DFT results

[DFT-r2SCAN] cubic SrBaFr2F6 in Fm-3m (remark: doubtful: the cell and its end members may not have kept one structure): mixing energy relative to FrSrF3 and FrBaF3 in the Pm-3m structure = -1.827 meV per atom